First-principles data

ordered Ba$_{1.5}$Sr$_{0.5}$GeO$_{3}$ (P$\bar{3}$m1) | GGA-PBEsol | effective mass of electrons: 0.72 m0
AlSiO$_{3}$ (P$\bar{3}$1m), under biaxial strain of +0.5% in the (0001) plane | GGA-PBEsol | effective mass of electrons: 1.04 m0
Cs2SiH6 (Fm-3m), -2% uniaxial strain along [001] | r²SCAN | effective mass of electrons: 0.44 m0
beryllium calcium oxide BeCaO$_{2}$ (I$\bar{4}$2d) | r²SCAN | effective mass of electrons: 3.06 m0
Ta$_{2}$O$_{5}$ (tantalum(V) oxide) (C2/m), -2.25% biaxial strain in (010), no Poisson relaxation | r²SCAN (remark: doubtful: it relaxed to a cell whose proportions differ from the given one's by over 8%) | effective mass of electrons: 0.72 m0
CH$_{3}$GeNO (Pnma), at 4 GPa | LDA | effective mass of electrons: 1.23 m0
C6H6In2F2Se4 (P-1), at 1 GPa | LDA | effective mass of electrons: 0.61 m0
AgCuMgSiSe4 (I-4) | optPBE-vdW | effective mass of electrons: 0.11 m0
Pb2Lu2O5 (P4/mmm) | GGA-PBEsol | effective mass of electrons: 0.23 m0
C$_{7}$H$_{5}$Br$_{2}$NO$_{2}$ (P$\bar{1}$) | HSE06+D3(BJ) (remark: doubtful) | effective mass of electrons: 4.96 m0
cesium copper iridium iodide Cs$_{2}$CuIrI$_{6}$ (Fm$\bar{3}$m) | TASK | effective mass of electrons: 0.23 m0
CS$_{2}$ (carbon bisulfide) (Pbcn), at 2 GPa | optB88-vdW | effective mass of electrons: 1.02 m0
C$_{13}$H$_{10}$N$_{4}$O$_{5}$ (C2), at 2 GPa | r2SCAN+D3(BJ)-ATM (remark: doubtful) | effective mass of electrons: 2.87 m0
BiCuSeTe (R$\bar{3}$m) | rev-vdW-DF2 | effective mass of electrons: 0.10 m0
ordered Na$_{0.5}$Li$_{0.5}$CaBr$_{3}$ (R3) | r²SCAN | effective mass of electrons: 0.35 m0
C10H8N2 (P21/c), +3% uniaxial strain along [001] | rVV10 | effective mass of electrons: 4.45 m0
ordered Cd$_{0.125}$Hg$_{0.375}$Mg$_{0.5}$S$_{0.25}$Se$_{0.75}$ (Cm), -1% [010] uniaxial strain | GGA-PBEsol (remark: doubtful: the gap is so narrow that the bands may be inverted) | effective mass of electrons: 0.06 m0
C$_{28}$H$_{24}$N$_{2}$O$_{4}$S$_{4}$ (P$\bar{1}$) | r2SCAN+D3(BJ) (remark: doubtful: the cell isn't fully relaxed) | effective mass of electrons: 2.21 m0
Ag2CdSiSe3Te (Cm) | r²SCAN | effective mass of electrons: 0.11 m0
Cd3BeS2Te2 (Pm), +1.5% biaxial strain in the (001) plane | GGA-PBEsol | effective mass of electrons: 0.11 m0
PbAl$_{2}$O$_{4}$ (lead aluminate) (P2$_{1}$/m) | GGA-PBEsol | effective mass of electrons: 0.87 m0
ordered Mg$_{1.5}$Zn$_{0.5}$InPN$_{4}$ (P1), same cell size and shape as Mg$_{3}$ZnGa$_{2}$P$_{2}$N$_{8}$ | HSE | effective mass of electrons: 0.34 m0
Zn3InAlSe6 (R3), +3% biaxial strain in the (0001) plane, other dimensions held | r²SCAN | effective mass of electrons: 0.16 m0
BiYC$_{3}$N$_{6}$ (Cm) | GGA-PBEsol (remark: doubtful) | effective mass of electrons: 0.81 m0